GdYAg2O4 (P-3m1, No. 164) by DFT-r2SCAN → field gradient Vzz (Y) 12.3 ×10²¹ V/m², field gradient's asymmetry (Y) 0.00
CsSrF3 (R-3c, No. 167) by DFT-r2SCAN → energy above hull 15 meV/atom, cohesive energy 4.69 eV/atom, density 4.30 g/cm³